Simulation summary

Compound & Symmetry & Case & Theory & Remark & Result \\
\hline
AlGaMg3O6 & R3m & +1.5% uniaxial strain along [0001] & r²SCAN & - & mean electron mass 0.36 electron masses \\
SnSiGe2 & P-4m2 & - & revPBE & doubtful: the gap is so narrow that the bands may be crossed or inverted & calculated smallest direct gap 0.113 eV \\
TiSrO2Se & Pmm2 & - & SevenNet-0 (machine-learned potential) & - & volume 18.2 Å³ per atom \\
TiCr4CN4 & P3m1 & - & SevenNet-l3i5 (machine-learned potential) & - & elastic constant C44 111.8 GPa; Poisson's ratio (Hill average) 0.315; longitudinal speed of sound in a polycrystal 9.225 km/s; transverse speed of sound in a polycrystal 4.798 km/s; elastic Debye temperature 780.2 K \\